DFT results

Task: estimate the DD-RSH-CAM result for a Sc-on-Al substitution in ordered AlSb₀.₇₅As₀.₂₅ (No. 215) (chemically ordered alloy).
Answer: only stable charge 0.00 e

Q: What does LAK on r²SCAN geometries give for an O atom (bonded to 2 In and 2 Zn; 2.79 Å from the defect) at an O vacancy holding one H (charge +1; as H on metal; the missing O was bonded to 3 In and 1 Zn; nearest metals In at 1.9 Å, In at 2.3 Å, In at 2.3 Å, Zn at 2.7 Å and In at 3.3 Å) in amorphous InZnO_x (In/Zn = 2/1) (remark: such values missed their lab check; a learned potential made the glass)?
A: The quadrupole coupling C_Q of ¹⁷O is 1.73 MHz.

Task: estimate the r2SCAN result for S on Si's site next to S on Si's site in diamond cubic Si (Fd-3m) (net spin 1 μB at charge +1 and 0 μB at charge 0) (remark: depends on the cell's size; such values missed their lab check).
Answer: emission width at 0 K (electron capture at charge +1) 0.04 eV and emission width at 0 K (hole capture at charge 0) 0.04 eV

Task: estimate the r2SCAN result for an O atom (bonded to 1 Ga and 2 Zn; to 1 Ga and 3 Zn without the defect; 1.57 Å from the defect) at an O vacancy holding two H (charge +2; as one H on metal and a hydroxyl; the missing O was bonded to 2 Ga and 1 Zn; nearest metals Ga at 1.9 Å, Ga at 1.9 Å, Ga at 2.9 Å, Zn at 3.0 Å and Zn at 3.3 Å) in amorphous GaZnO_x (Ga/Zn = 1/2) (remark: not checked against measurements; a learned potential made the glass; without the cell's charged background, about 0.2 eV higher per unit of positive charge; with the core hole its sign may differ).
Answer: initial-state O 1s binding-energy shift (relative to its element's mean in the defect-free film) 0.35 eV and initial-state O 1s binding-energy shift (relative to the same atom without the defect) 0.45 eV

Q: What does HSE06 (partly with r²SCAN force constants) + T-matrix and Boltzmann transport give for a Pb-on-C substitution in 3C-CSi (No. 216) (1 × 10^20 defects per cm^3, each with charge +3 and 3 unpaired electrons, no phonon scattering by free carriers) (remark: the same calculation in r2SCAN missed its lab check on dopants that give free carriers; leaves out scattering by the defect's spin or reorientation; from a small supercell, whose images affect the defect strongly)?
A: The mean phonon-defect scattering rate from the mass change alone (2 THz) is 5.5 ns⁻¹, the mean phonon-defect scattering rate from the mass change alone (3 THz) is 86 ns⁻¹, the mean phonon-defect scattering rate from the mass change alone (4 THz) is 920 ns⁻¹, the mean phonon-defect scattering rate from the mass change alone (6 THz) is 120 ns⁻¹, the mean phonon-defect scattering rate from the mass change alone (8 THz) is 65 ns⁻¹ and the mean phonon-defect scattering rate from the mass change alone (12 THz) is 79 ns⁻¹.

Q: What does r²SCAN+rVV10 give for an O atom (in C5HF6O2; bonded to C, and to Cu of the surface; one of 2 alike) of reacted hexafluoroacetylacetone (enol) (split into C5HF6O2 (on Cu) and H (on O)) on bare Cu₂O(111) surface (coverage 0.81 × 10¹⁴ cm⁻²) (remark: another termination may be more stable; the surface is metastable, as it has a lower form; includes a rearrangement of the slab; other products may be lower)?
A: The bond length O-C is 1.26 Å, the bond length O-Cu (to the surface) is 1.89 Å and the height above the adsorbate-free surface's top heavy atom is 1.1 Å.

Task: estimate the PBEsol result for Cu₆Sn₅ intermetallic (No. 15) (η′-phase structure, axes b < c < a, β = 98°, in shear on (110) along [1-10], other stresses relaxed).
Answer: true shear stress (at 19.2% shear strain) 5.53 GPa and true shear stress (at 21% shear strain) 5.12 GPa

Q: What does RPBE give for a near-interface oxygen vacancy at the Al₂O₃/In₀.₅Ga₀.₅As(001) interface with cation termination (5.8 Å into the amorphous Al2O3 from interface 1, the upper cation-terminated (001) face of In0.5Ga0.5As against Al2O3, total charge 0, reaction: the O vacancy + H2 → 2 H on its cations) (remark: one path at one site in one model; the H2 is bound to the site; not checked against measurements)?
A: The energy of the initial state relative to the neutral site alone and H2 in the gas is 1.26 eV, the energy of the transition state relative to the neutral site alone and H2 in the gas is 1.33 eV and the energy of the final state relative to the neutral site alone and H2 in the gas is -0.34 eV.

Task: estimate the r2SCAN result for a substitutional Mn dopant in Ge (charge q = 0, 2S = 3).
Answer: displacement of Mn from the lattice site 0.03 Å

Q: What does r²SCAN+rVV10 give for a Zn-on-Al substitution in ordered AlSb₀.₅As₀.₅ (No. 115) (chemically ordered alloy)?
A: The Bader charge of the Zn atom (defect charge 0) is 0.47 e and the Bader charge of the Zn atom (defect charge -1) is 0.47 e.

Q: What does r²SCAN-D4//ωB97X-D3(BJ) give for the protonolysis reaction ReCl₅ + CH₃CH(CH₃)OH → Re(CH₃CH(CH₃)O)Cl₄ + HCl in the gas phase (remark: the same calculation in ωB97M-V missed its lab check on transition metals' reaction enthalpies; strong spin-orbit coupling is left out)?
A: The reaction enthalpy at 298 K is -37.3 kJ/mol.

Task: estimate the r2SCAN result for B on Pd's site in amorphous Pd80Si20 (mean over sites) (remark: not checked against measurements; a learned potential made the glass; only 2 sites gave a value; sites were chosen for an easy hop of the host's atom).
Answer: barrier to hop into a neighbouring Pd vacancy 0.95 eV

Task: estimate the HSE06 result for an Al interstitial in aluminum nitride AlN (net magnetization 0 μB (q = +1), 1 μB (q = 0)) (remark: such barriers missed their lab check, and real ones can be far lower).
Answer: classical capture barrier from the configuration-coordinate curves (electron capture at charge +1) 0.04 eV and Marcus capture barrier (electron capture at charge +1) 0.04 eV

Q: What does HSE06 on r²SCAN geometries give for an O atom (bonded to 3 In; to 4 In without the defect; 3.94 Å from the defect) at interstitial H (charge +1; as a hydroxyl; nearest metals Ga at 2.5 Å, In at 2.7 Å, Zn at 2.8 Å, Ga at 3.1 Å and In at 3.1 Å) in amorphous In-Ga-Zn oxide (In:Ga:Zn = 3:2:1) (remark: such values missed their lab check; a learned potential made the glass; includes a lasting rearrangement of the glass)?
A: The quadrupole coupling C_Q of ¹⁷O is 4.73 MHz.

Task: estimate the ωB97M-V//ωB97X-D3(BJ) result for the gas-phase dissociation TaCl3(NMe2)⁺ → TaCl3 + NMe2⁺ (rearranged) (remark: not checked against measurements; a ground state's spin is unsure; spin-contaminated).
Answer: dissociation energy at 0 K 2.95 eV

Q: What does detailed balance with unit sticking on r²SCAN+rVV10//rev-vdW-DF2 give for MoO2(acac)2 adsorbed on Mo(321) (acac: acetylacetonate) (remark: the same calculation in rev-vdW-DF2 missed its lab check on binding energies; some starts fell apart, so it may be short-lived)?
A: The log10 of the desorption rate constant in s⁻¹ (200 °C) is -64.3, the log10 of the desorption rate constant in s⁻¹ (300 °C) is -49.3 and the log10 of the desorption rate constant in s⁻¹ (400 °C) is -38.8.